Computed values

| formula | case | method | remark | min(a_pc, b_pc, c_pc) [angstrom] | intermediate-length cell edge in the pseudocubic setting [angstrom] | longest cell edge in the pseudocubic setting [angstrom] |
|---|---|---|---|---|---|---|
| Ce-doped monoclinic ZrO₂ (P21/c) with 12.5% of cation sites substituted | epitaxial constraint: polar phase (001), biaxial strain 0%, orientation of lowest energy for this phase, 1 SQS, Zr₂₈Ce₄O₆₄ | r2SCAN | not checked against measurements | 5.123 | 5.323 | 5.362 |